MoC (space group P-6m2), Bi migration by the vacancy mechanism, on Mo's site, paired with a vacancy of Mo; optB86b-vdW on r2SCAN geometries (remark: the same calculation in r2SCAN missed its lab check); activation energy of diffusion at a fixed vacancy concentration 2.26 eV
an N vacancy with added H near the interface of Si3N4 on the polar faces of GaN, 6.0 Å into the GaN from interface 2, the N face, (000-1), of GaN against Si3N4; HSE06 hybrid DFT (remark: one site in one model; the passivant doesn't stay bonded at the defect; not checked against measurements); EB for H relative to H_i 4.9 Å into GaN (EF at GaN VBM, EB > 0 bound) -0.76 eV; Eb (positive = bound) vs. H_i at 4.9 Å depth in GaN, EF = (EV + EC)/2 of GaN -0.11 eV
gaseous PO2I, name: iododioxophosphorus; G0W0@ωB97X-D3(BJ)//ωB97X-D3(BJ); ionisation energy of occupied level 1, counted from the highest, degenerate levels grouped 11.1 eV; ionisation energy of occupied level 2, counted from the highest, degenerate levels grouped 11.5 eV; ionisation energy of occupied level 3, counted from the highest, degenerate levels grouped 12.5 eV; ionisation energy of occupied level 4, counted from the highest, degenerate levels grouped 12.9 eV; ionisation energy of occupied level 5, counted from the highest, degenerate levels grouped 13.0 eV; ionisation energy of occupied level 6, counted from the highest, degenerate levels grouped 15.2 eV
amorphous Ga-Zn oxide (Ga:Zn = 5:1), Ga atom (bonded to 5 O; 3.70 Å from the defect) at interstitial H (charge +1; as a hydroxyl; nearest metals Ga at 2.4 Å, Ga at 2.5 Å, Ga at 2.7 Å, Ga at 3.1 Å and Ga at 3.4 Å); LAK on r2SCAN geometries (remark: such values missed their lab check; a learned potential made the glass; includes a lasting rearrangement of the glass); C_Q (e²qQ/h) of ⁷¹Ga -10.6 MHz
amorphous In-Ga-Zn oxide (In:Ga:Zn = 4:1:1), O atom (bonded to 3 In; 3.98 Å from the defect) at interstitial H (charge -1; as a hydroxyl; nearest metals Zn at 2.4 Å, In at 2.5 Å, Zn at 2.7 Å, In at 2.8 Å and In at 3.0 Å); r2SCAN meta-GGA (remark: not checked against measurements; a learned potential made the glass; it may ionize in a larger cell; metals trap two of the electrons, and in HSE06 such forms are almost never as stable as charge +1; without the cell's charged background, about 0.2 eV higher per unit of positive charge; with the core hole its sign may differ); initial-state O 1s core-level binding energy shift relative to the O average in the defect-free film -0.20 eV; initial-state ΔBE(O 1s) vs. the same atom without the defect 0.06 eV
exit-channel complex of the gas-phase Nb(CH3O)5 + NH2 → Nb(CH3O)4(HCHO) + NH3 abstraction, spin multiplicity 2; ωB97X-D3(BJ); entropy relative to the separated reactants at 298 K and 1 bar -151.2 J/(mol K); additional inter-reactant Nb–N bond distance 2.39 Å; bond order (Mayer) of the additional Nb···N bonding interaction between the reactants 0.40; Hirshfeld group charge Q of the atoms originating from the first reactant -0.06 e; summed atomic spin populations Σρ_spin of the reactant 1 fragment 0.98
Mo (space group Im-3m, No. 229), ordered substitutional alloy with Te occupying 1/16 of the Mo sites, neutral Mo15Te supercell, space group Pm-3m, uniaxial tension along [100], transverse stresses relaxed; DFT (PBEsol) (remark: not checked against measurements; earlier instabilities weren't tested); ideal tensile strength (first maximum of the true stress) 22.2 GPa; critical engineering strain εc at peak tensile stress 12.5 %; change in ideal tensile strength relative to the pure host -26.2 %
oxidation of the Ge–H bond in the germanium cluster model Ge(GeH3)2(OH)-H by HO2⁻ in water, +3 explicit H₂O, c(etchant) = 1 mol/L, stepwise oxidation, alternative to the most favorable path found; ωB97M-V/C-PCM//B3LYP-D4 (remark: this method missed its lab check; rough, as a constrained structure stands in for a saddle; probably too high, as this functional overestimates saddles with a long O-O bond; ωB97M-V's barriers for Ge and SiGe are far above those from measured etch rates); Gibbs free energy of activation ΔG‡ at 25 °C for the greatest climb from the reactants or any previously reached minimum 112.0 kJ mol⁻¹